Computed values

DFT (r2SCAN) predicts that CdRb₂Br₄ in I4/mmm has a minimum optical phonon frequency ω_min at the Γ point (imaginary modes negative) of 26.82 cm⁻¹.
PET-OMat-S (machine-learned potential) predicts that Al4BAs3Bi2 in R3m has a minimum optical phonon frequency ω_min at the Γ point (imaginary modes negative) of 26.65 cm⁻¹.
DFT (PBEsol) gives Al₄NP₂As in Pm (on the lattice of Ga4NP2As) a minimum optical phonon frequency ω_min at the Γ point (imaginary modes negative) of 81.25 cm⁻¹.
SevenNet-l3i5 (machine-learned potential) gives barium dioxide (BaO₂) in Cmcm (-2.4% uniaxial strain along [010]) a strain energy of 0.311 meV per atom and a tension-positive uniaxial stress of -0.182 GPa.
WC gives PtScLiSi in F4̄3m (+1% biaxial strain in the (001) plane) a strain energy of 1.461 meV per atom and a half-trace of the in-plane stress tensor (compression negative) of 1.669 GPa.
mBJ predicts that Mg5ZnO6 in P4/mmm (at 1.5 GPa) has a theoretical bandgap energy of 4.66 eV.
vdW-DF-cx predicts that Mo₈W in I4/mmm (+3.6% biaxial strain in the (100) plane, other dimensions held) has a density of states within about 0.2 eV of the Fermi energy of 0.653 states/eV per atom.
MACE-MPA-0+D3(BJ) (machine-learned potential) predicts that ordered AlSi₀.₂₅Ge₀.₇₅P in Cm (-2% biaxial strain in the (001) plane) has a cell volume per atom of 20.4 Å3/atom.